Simulation summary

According to LDA, Pb₄Sn₄Se₂Te₅S in C2/m (remark: doubtful: it includes the strain energy of another functional's geometry) has an energy of mixing from Pb2Sn2SeTe3 and Pb2Sn2SeS3 in the Cmmm structure of 7.255 meV/atom.
At the r²SCAN+rVV10 level, Pb₄Sn₄Se₂Te₃S₃ in C2/m (remark: doubtful: the cell and its end members may not have kept one structure) shows an energy of mixing from Pb2Sn2SeTe3 and Pb2Sn2SeS3 in the Cmmm structure of 19.67 meV/atom.